First-principles data

| crystal | space group | case | experimental value | functional | remark | result |
|---|---|---|---|---|---|---|
| MgCuVO₄ | Cmcm, No. 63 | Cl_O defect (4-fold site), 1 in 16 | - | HSE06 | - | unit-cell parameter a 5.847 angstrom; b-axis length 8.711 angstrom; c lattice constant 6.364 angstrom; ⟨d_NN⟩ at the dopant site 2.280 angstrom; ΔV_atom/V_atom 4.477 % |
| Y2Ga3Al3 | Pmmm | - | - | r²SCAN | - | unit-cell parameter a 4.246 angstrom; b-axis length 4.273 angstrom; c lattice constant 8.388 angstrom |
| β-gallium selenide | P6₃/mmc, No. 194 | - | a = 3.749, c = 15.907 Å | r2SCAN+D3(BJ) | - | unit-cell parameter a 3.755 angstrom; c lattice constant 16.10 angstrom |
| CaAgGa3 | Fmm2 | - | - | r²SCAN | doubtful: the k-mesh, or the interpolation on it, may be too coarse | unit-cell parameter a 5.828 angstrom; b-axis length 5.830 angstrom; c lattice constant 11.70 angstrom |
| ZnOsF₆ | R-3, No. 148 | Bi_Os defect, 1 in 4 | - | r²SCAN | - | unit-cell parameter a 5.075 angstrom; c lattice constant 14.39 angstrom; mean distance between the dopant and its 6 nearest neighbours 2.254 angstrom; ΔV_atom/V_atom 6.391 % |
| CuPd₁₅Ag₂₀ | Cm, No. 8 | - | - | r²SCAN | - | unit-cell parameter a 16.94 angstrom; b-axis length 8.051 angstrom; c lattice constant 8.875 angstrom |
| Ca2RhPt3Si4 | C222 | Hf substituting for Ca, 1 in 6 | - | r²SCAN | - | unit-cell parameter a 5.770 angstrom; b-axis length 5.766 angstrom; c lattice constant 10.10 angstrom; mean distance between the dopant and its 16 nearest neighbours 3.159 angstrom; ΔV_atom/V_atom -1.397 % |
| Heusler TiCu₂Al | - | Hg_Al defect, 1 in 8 | - | r²SCAN | - | unit-cell parameter a 6.007 angstrom; mean distance between the dopant and its 8 nearest neighbours 2.687 angstrom; ΔV_atom/V_atom 1.187 % |